According to r2SCAN+U, FeMoO4 in P21/c has a shortest Mo–O bond length of 1.75 angstrom and a shortest Fe–O bond length of 2.02 angstrom.
According to r2SCAN+rVV10, Sr3ScBi3 in C2/m, monoclinic has a shortest Sc–Bi bond length of 2.82 angstrom and a shortest Sr–Bi bond length of 3.15 angstrom.
According to r2SCAN meta-GGA, CaYRhGa in Amm2, orthorhombic has a shortest Rh–Ga bond length of 2.53 angstrom, a shortest Y–Rh bond length of 2.96 angstrom and a shortest Ca–Ga bond length of 3.04 angstrom.
According to r2SCAN meta-GGA, Sr2Rh5Ge4 in Fmmm, orthorhombic has a shortest Rh–Ge bond length of 2.43 angstrom and a shortest Sr–Ge bond length of 3.32 angstrom.
According to r2SCAN meta-GGA, IrPd3Pt12 in P4/mmm, tetragonal has a shortest Ir–Pt bond length of 2.75 angstrom, a shortest Pt–Pt distance of 2.75 angstrom and a shortest Pd–Pt bond length of 2.77 angstrom.
According to r2SCAN+rVV10, Cs3MgCd2Cl9 in P-3m1, trigonal has a shortest Mg–Cl bond length of 2.51 angstrom, a shortest Cd–Cl bond length of 2.61 angstrom and a shortest Cs–Cl bond length of 3.64 angstrom.
According to r2SCAN+rVV10, Sr2GaBiP in P21/m, monoclinic has a shortest Ga–P bond length of 2.28 angstrom, a shortest Ga–Bi bond length of 2.77 angstrom and a shortest Sr–P bond length of 2.93 angstrom.
At the r2SCAN meta-GGA level, Ti8PdAu3 in P4/mmm, tetragonal shows a shortest Ti–Pd bond length of 2.73 angstrom, a shortest Ti–Ti distance of 2.80 angstrom and a shortest Ti–Au bond length of 2.84 angstrom.
At the r2SCAN+U level, V2O3F3 in P1, triclinic shows a shortest V–O bond length of 1.60 angstrom and a shortest V–F bond length of 1.84 angstrom.
According to r2SCAN+U+rVV10, (NH4)2VOF4·H2O in P21/c, monoclinic has a shortest H–O bond length of 0.98 angstrom, a shortest N–H bond length of 1.02 angstrom, a shortest V–O bond length of 1.60 angstrom and a shortest H–F bond length of 1.63 angstrom.
According to r2SCAN meta-GGA, Zr6AgSb2 in P-62m has a shortest Zr–Ag bond length of 2.75 angstrom and a shortest Zr–Sb bond length of 2.96 angstrom.
According to r2SCAN+rVV10, C12H12O3SeW in P-1, triclinic has a shortest H–C bond length of 1.08 angstrom, a shortest C–O bond length of 1.15 angstrom, a shortest C–C distance of 1.34 angstrom, a shortest W–C bond length of 1.97 angstrom and a shortest C–Se bond length of 2.00 angstrom.
According to r2SCAN meta-GGA, La12MgFe6 in Im-3, cubic has a shortest Fe–Fe distance of 2.23 angstrom, a shortest La–Fe bond length of 2.87 angstrom and a shortest La–Mg bond length of 3.73 angstrom.
According to r2SCAN meta-GGA, Ti2VMo in F-43m, cubic has a shortest Ti–Mo bond length of 2.74 angstrom and a shortest Ti–V bond length of 2.74 angstrom.
At the r2SCAN meta-GGA level, La2Pd2SbP in P-6m2, hexagonal shows a shortest Pd–P bond length of 2.58 angstrom, a shortest Pd–Sb bond length of 2.58 angstrom and a shortest La–P bond length of 3.22 angstrom.
At the r2SCAN meta-GGA level, HfIrPdZn in I-4m2, tetragonal shows a shortest Hf–Ir bond length of 2.75 angstrom, a shortest Hf–Pd bond length of 2.75 angstrom and a shortest Ir–Zn bond length of 2.75 angstrom.
At the r2SCAN meta-GGA level, Li3Mn2NpSe6 in C2/m, monoclinic shows a shortest Mn–Se bond length of 2.67 angstrom, a shortest Li–Se bond length of 2.69 angstrom and a shortest Np–Se bond length of 2.81 angstrom.
According to r2SCAN meta-GGA, Sc4O5 in I4/m, tetragonal has a shortest Sc–O bond length of 2.15 angstrom.
At the r2SCAN meta-GGA level, TaTcIrGa in F-43m, cubic shows a shortest Ta–Ir bond length of 2.69 angstrom, a shortest Ta–Tc bond length of 2.69 angstrom and a shortest Tc–Ga bond length of 2.69 angstrom.
According to r2SCAN+U, Na3Np4O12 in R-3, rhombohedral has a shortest Np–O bond length of 1.96 angstrom and a shortest Na–O bond length of 2.37 angstrom.
At the r2SCAN meta-GGA level, La3Cu3Al in Cmcm, orthorhombic shows a shortest Cu–Al bond length of 2.60 angstrom, a shortest Cu–Cu distance of 2.64 angstrom and a shortest La–Cu bond length of 3.01 angstrom.
According to r2SCAN meta-GGA, BaMgIrIn2 in P4/mmm, tetragonal has a shortest Mg–Ir bond length of 2.56 angstrom, a shortest Ir–In bond length of 2.59 angstrom and a shortest Ba–In bond length of 3.64 angstrom.
According to r2SCAN+rVV10, C7H7KO6S in P-1, triclinic has a shortest H–O bond length of 0.97 angstrom, a shortest H–C bond length of 1.08 angstrom, a shortest C–O bond length of 1.22 angstrom, a shortest C–C distance of 1.39 angstrom, a shortest O–S bond length of 1.46 angstrom and a shortest K–O bond length of 2.66 angstrom.
According to r2SCAN meta-GGA, Ru2Sn3 in P-4c2, tetragonal has a shortest Ru–Sn bond length of 2.58 angstrom.